Compound, Space group, Method, Result
LiAg2SbS4, I-4, SOGGA11, elastic constant C33 40.47 GPa; elastic constant C44 17.13 GPa; Poisson's ratio (Hill average) 0.277; longitudinal speed of sound in a polycrystal 3.472 km/s; transverse speed of sound in a polycrystal 1.927 km/s; elastic Debye temperature 216.5 K
Hg₂MgSe₄Zn, P-42m, GGA-PBEsol, elastic constant C33 63.13 GPa; elastic constant C44 24.82 GPa; Poisson's ratio (Hill average) 0.355; longitudinal speed of sound in a polycrystal 3.453 km/s; transverse speed of sound in a polycrystal 1.636 km/s; elastic Debye temperature 184.0 K
Zn2In3GaO8, R-3m, GGA-PBEsol, elastic constant C33 261.0 GPa; elastic constant C44 59.53 GPa; Poisson's ratio (Hill average) 0.319; longitudinal speed of sound in a polycrystal 6.041 km/s; transverse speed of sound in a polycrystal 3.117 km/s; elastic Debye temperature 452.5 K
PtSi₃Sr, I4mm, GGA-PBEsol, "elastic constant C33 187.2 GPa; elastic constant C44 66.24 GPa; Drude plasma energy (mean over directions) 4.696 eV; Drude plasma energy (in the basal plane) 4.986 eV; Drude plasma energy (along c) 4.054 eV; resistivity times mean free path, ρλ (mean over directions) 16.58 10⁻¹⁶ Ω m²"